Mn2NiRh5 (space group Pbam, orthorhombic) by r2SCAN meta-GGA => volume per atom 13 Å³ per atom
Zn12Sn (space group I4/mmm) by r2SCAN meta-GGA => volume per atom 16 Å³ per atom
La2Pt4Zn3Ge (space group P-4m2, tetragonal) by r2SCAN meta-GGA => volume per atom 19 Å³ per atom
Au2InSb (space group Amm2, orthorhombic) by r2SCAN meta-GGA => volume per atom 22 Å³ per atom
MnNi2Pt6 (space group C2/m, monoclinic) by r2SCAN meta-GGA => volume per atom 14 Å³ per atom
TiCrCo (space group Imma) by r2SCAN meta-GGA => volume per atom 13 Å³ per atom
Tl2PbCeI8 (space group P2/m) by r2SCAN+rVV10 => volume per atom 45 Å³ per atom
V6O7F5 (space group P1) by r2SCAN+U => volume per atom 11 Å³ per atom
MgGaIO6 (space group P-31c) by r2SCAN meta-GGA => volume per atom 11 Å³ per atom
K2LiSnF6 (space group R-3m) by r2SCAN meta-GGA => volume per atom 16 Å³ per atom
Cs3TlMn2Cl9 (space group P-3m1) by r2SCAN+U+rVV10 => volume per atom 28 Å³ per atom
Na2Ni(CO3)(PO4) (space group P1) by r2SCAN+U => volume per atom 12 Å³ per atom
HgNiO2 (space group R-3m, rhombohedral) by r2SCAN+U => volume per atom 13 Å³ per atom
PdAgZn6 (space group P-6m2, hexagonal) by r2SCAN meta-GGA => volume per atom 14 Å³ per atom
Rb2NiCrS4 (space group Fddd, orthorhombic) by r2SCAN+rVV10 => volume per atom 25 Å³ per atom
K3PmY2Se6 (space group C2/m) by r2SCAN+rVV10 => volume per atom 29 Å³ per atom